Computed values

[r2SCAN] AgAlAu5Sn (R3m) (remark: doubtful: it includes the strain energy of another functional's geometry): formation energy per atom = 0.0 eV per atom
[MACE-MPA-0 (machine-learned potential)] Sn4SSe3 (Cc) (remark: doubtful: it includes the strain energy of another functional's geometry): formation energy per atom = -0.4 eV per atom
[PBE] AuNb3 (Pm-3n): formation energy per atom = -0.1 eV per atom
[PET-OMat-S (machine-learned potential)] FeMnNi6 (P4/mmm): formation energy per atom = -0.1 eV per atom
[PBE+U] Cr5La3O14Sn (P321): formation energy per atom = -2.6 eV per atom
[MS2] BaCaO6Zr2 (Cmmm) (remark: doubtful: it includes the strain energy of another functional's geometry): formation energy per atom = -3.4 eV per atom
[PBE+U] EuNi3C (Imma): formation energy per atom = -0.1 eV per atom
[SevenNet-l3i5 (machine-learned potential)] CoCuP (P-62m) (remark: doubtful: it relaxed to a cell whose proportions differ from the given one's by over 8%): formation energy per atom = -0.1 eV per atom
[PBE+D3(BJ)] NbS4Se4V3 (P3m1): formation energy per atom = -0.9 eV per atom
[PBE+U] Na2Mn2Ag3O6 (P-31m): formation energy per atom = -1.3 eV per atom
[MACE-MPA-0+D3(BJ) (machine-learned potential)] Cu2GaO4Sc (P-3m1): formation energy per atom = -2.0 eV per atom
[PBEsol] Hg3MgSeTe3 (P4/mmm): formation energy per atom = -0.3 eV per atom
[PBE] CdPb2S3 (P-3m1): formation energy per atom = -0.5 eV per atom
[WC] In3NPSb (P3m1) (remark: doubtful: it includes the strain energy of another functional's geometry): formation energy per atom = 0.1 eV per atom
[LDA] Al4SSe2Te (P3m1): formation energy per atom = -0.6 eV per atom
[PBEsol] AuGaS2 (P-3m1): formation energy per atom = -0.2 eV per atom
[PBE] CdCu2 (I4/mmm): formation energy per atom = 0.1 eV per atom; vs experiment: CdCu2 (MgZn2 type (C14), P63/mmc): formation enthalpy = -6.4 kJ/mol (298 K)
[PET-MAD-S 1.6 (machine-learned potential)] Ag2ZnGeH8 (P3m1): formation energy per atom = 0.4 eV per atom
[MACE-MPA-0 (machine-learned potential)] Ag3Nb (Pm-3m): formation energy per atom = 0.5 eV per atom
[LDA] GeSi (Pmc2_1): formation energy per atom = 0.0 eV per atom
[LAK] CNNbTi (R3m) (remark: doubtful: it includes the strain energy of another functional's geometry): formation energy per atom = -1.1 eV per atom
[PBE] AlIn5P2Sb4 (P3m1): formation energy per atom = -0.1 eV per atom
[PBEsol] Ag5EuKPd5 (Cmm2): formation energy per atom = -0.2 eV per atom
[rev-vdW-DF2] Ge4SSe3 (Pmm2): formation energy per atom = -0.2 eV per atom
[rev-vdW-DF2] Mo4Se5Te3 (Pm): formation energy per atom = -0.5 eV per atom
[r2SCAN] In2SSe, two-dimensional crystal: formation energy per atom = -0.7 eV per atom
[PBE] Cd4Mg3SeTe6 (Cm) (remark: doubtful: it includes the strain energy of another functional's geometry): formation energy per atom = -0.7 eV per atom
[PET-MAD-S 1.6 (machine-learned potential)] GeLaPt2Si (Pmm2): formation energy per atom = -1.1 eV per atom
[r2SCAN] manganese diselenide (Fd-3m) (remark: doubtful: it includes the strain energy of another functional's geometry): formation energy per atom = -0.7 eV per atom; vs experiment: MnSe2 (Pa-3): formation enthalpy = -40 kcal/mol
[PBE] Bi4PO4Cl (C2/m): formation energy per atom = -0.9 eV per atom
[PET-MAD-S 1.6 (machine-learned potential)] HfN5Ti2Zr2 (R-3m): formation energy per atom = -1.9 eV per atom
[LDA] Bi2SbTe3 (P-3m1): formation energy per atom = -0.1 eV per atom